First-principles data

We ran DFT-PBE on Ga4PAs3 (R3m) (-4.5% uniaxial strain along [0001], other dimensions held) and found that its reciprocal of the direction-averaged inverse hole effective mass is 0.139 m_0, its E_strained − E_unstrained is 21.74 meV/atom and its uniaxial tensile stress (negative in compression) is -6.758 GPa.